| Crystal | Space group | Functional | Remark | Bulk modulus [GPa] |
|---|---|---|---|---|
| CdMg3S3Se | Pmm2 | PBEsol+D3(BJ)-ATM | - | 59 |
| Al7Pt | P2/m | PBEsol | - | 107 |
| AlZnTi6 | Pm-3 | HSEsol | - | 125 |
| Ga3BP4 | Pmm2 | PBEsol | - | 98 |
| Mg2CaSbAs | P3m1 | PBEsol | - | 47 |
| AuK5I2Br2 | Cm | PET-OMAD-S (machine-learned potential) | - | 14 |
| AuAgLa2Ba2Se2Te4 | Amm2 | PET-OMAD-S (machine-learned potential) | - | 39 |
| Ti3Mo2Si2C7 | R3m | PBEsol | - | 201 |
| Al5Ag3 | P2/m | PET-MAD-S 1.6 (machine-learned potential) | - | 96 |
| LiScAuAl | F-43m | HSE06 | - | 98 |
| ZnMg2Ba3 | P4/mmm | PET-OMAD-S (machine-learned potential) | - | 19 |
| HgMgNi4Fe2N2 | I4/mmm | MACE-MPA-0 (machine-learned potential) | - | 141 |
| WMoLa2N6 | Pm | SevenNet-l3i5 (machine-learned potential) | doubtful | 116 |
| W5Ta4 | P-3m1 | PBEsol | - | 272 |
| NbYMg2O6 | R3 | SevenNet-0 (machine-learned potential) | - | 137 |
| YLa2Ge | P4/mmm | PBEsol | - | 53 |